a-TiO$_{2}$ slab with 4.1 surface OH per nm², reaction O-H* + Mo(NtBu)2(NMe2)2 → O-Mo(NtBu)2(NMe2)* + HNMe2 (Mo(NtBu)2(NMe2)2 = bis(tert-butylimido)bis(dimethylamido)molybdenum), 1.46 nm² supercell by rev-vdW-DF2//r2SCAN+rVV10 (remark: r2SCAN+rVV10 missed its lab check on barriers; a lower path may exist; one patch of a glass that a learned potential made) => ΔE‡ (from the adsorbed state) 0.26 eV, transition-state energy relative to the separated reactants -1.15 eV
mono-F-terminated Si(111), one F per top-layer Si, etch step (*Si)3Si• + NF3(g) → (*Si)3SiF + NF2(g) (the dangling bond taking F from NF3), 1.15 nm² surface cell by HSE06-D3(BJ)//r2SCAN+rVV10 (remark: this method missed its lab check on barriers; semilocal DFT tends to lower or remove radicals' barriers) => ΔE‡ relative to the adsorbed state 0.28 eV, transition-state energy relative to the separated reactants 0.15 eV, E$_{TS}$ − E$_{products}$(ads) 3.32 eV, overall barrier including desorption (largest rise from any state to a later one) 0.28 eV
hydroxylated α-cristobalite SiO$_{2}$(101) (single silanols, 4.9 OH/nm²), reaction O-H* + GeMe4 → O-GeMe3* + CH4 (first ligand exchange), 1.63 nm² supercell by rev-vdW-DF2//r2SCAN+rVV10 (remark: r2SCAN+rVV10 missed its lab check on barriers) => transition-state energy above the adsorbed reactants 1.48 eV, transition-state energy relative to the separated reactants 1.09 eV, transition-state energy relative to the adsorbed products 2.32 eV, overall energy barrier including desorption (largest rise from any state to a subsequent one) 1.48 eV
amorphous Si3N4 with 4.3 NH2 and 4.3 NH per nm², reaction [C11H19O2]* + RuO4 → [C11H19O2]O2RuO2* at a full inhibitor layer of 2,2,6,6-tetramethyl-3,5-heptanedione (enol) (bound by Hthd + NH2* → C11H19O2* + NH3; 1.7 per nm²), 1.16 nm² cell by HSE06-D3(BJ)//r2SCAN+rVV10 (remark: not checked against measurements; its edge-sharing tetrahedra may be unusually reactive; its electronic state is in doubt; one patch of a glass that a learned potential made; the slab has a lower form) => ΔE‡ (from the adsorbed state) 0.91 eV
fluorine-terminated m-HfO$_{2}$($\bar{1}$11) with a F surface density of 18.3 nm⁻², ligand transfer F* + SiCl4 → Cl* + SiFCl3, which hands Cl to a top Hf atom (originally bonded to 5 F and 3 O), 1.31 nm² surface cell by rev-vdW-DF2//r2SCAN+rVV10 (remark: r2SCAN+rVV10 missed its lab check on barriers; the starting site has a lower form; the surface is metastable, as it has a lower form) => ΔE‡ relative to the adsorbed state 1.16 eV, transition-state energy relative to the separated reactants 0.81 eV, E$_{TS}$ − E$_{products}$(ads) 0.73 eV
otherwise H-covered Si(001)-2×1 with rebonded SB steps, reaction GeH4(g) → GeH3* + H* (dissociative adsorption; GeH3 goes to the Ge atom and H to the Si atom) at two neighbouring rebonded atoms at a step's foot (bare Si and bare Ge), 4.73 nm² cell by RPBE//r2SCAN+rVV10 (remark: r2SCAN+rVV10 missed its lab check on barriers) => transition-state energy relative to the adsorbed state 0.09 eV, transition-state energy relative to the separated reactants -0.03 eV, reverse reaction barrier 1.92 eV
otherwise H-covered 4H-SiC(0001) with bilayer steps, reaction C2H5* → H* + C2H4(g) (β-hydride elimination; the group's β H atom goes to the C atom that bore the alkyl) at two neighbouring atoms of a step's edge (C-C2H5 and C-H), 2.62 nm² cell by r2SCAN+rVV10 (remark: not checked against measurements; a lower path may exist) => activation barrier 3.46 eV, barrier for the back reaction of the adsorbed products 3.17 eV
hydroxylated α-Al2O3(0001), with 15.3 bridging OH per nm², reaction O-H* + ZrCp(NMe2)3 → O-Zr(C5H5)(NMe2)2* + HNMe2 (first ligand exchange), 1.37 nm² cell by HSE06-D3(BJ)//r2SCAN+rVV10 (remark: r2SCAN+rVV10 missed its lab check on barriers) => transition-state energy relative to the adsorbed state 1.20 eV, transition-state energy relative to the separated reactants 0.04 eV, barrier for the back reaction of the adsorbed products 0.41 eV
clean GaN(0001)-(2×2) with Ga adatoms, reaction N2H4(g) → N2H3* + H* (dissociative adsorption; N2H3 goes to the Ga rest atom and H to the Ga adatom) at an adatom and the nearest rest atom (bare Ga and bare Ga), 1.05 nm² surface cell by rev-vdW-DF2//r2SCAN+rVV10 (remark: r2SCAN+rVV10 missed its lab check on barriers) => transition-state energy relative to the adsorbed state 1.03 eV, transition-state energy relative to the separated reactants -0.60 eV, reverse reaction barrier 0.55 eV
clean (100) surface of TiN, reaction Mo(NtBu)2(NMe2)2 → Mo(NtBu)2(NMe2)* + NMe2* (Mo(NtBu)2(NMe2)2 = bis(tert-butylimido)bis(dimethylamido)molybdenum), 1.78 nm² supercell by r2SCAN+rVV10 (remark: this method missed its lab check on barriers) => ΔE‡ (from the adsorbed state) 1.36 eV, transition-state energy relative to the separated reactants -3.02 eV
Cu(100) at zero adsorbate coverage, etch step CH3F(g) → CH3 (on 2 Cu) + F (on 2 Cu) (CH3F breaking its C-F bond), 1.01 nm² surface cell by r2SCAN+rVV10 (remark: not checked against measurements) => ΔE‡ relative to the adsorbed state 1.13 eV, transition-state energy relative to the separated reactants 0.82 eV, E$_{a}$,rev 1.96 eV, E$_{a}$,overall (largest rise from any state to a later one) 1.13 eV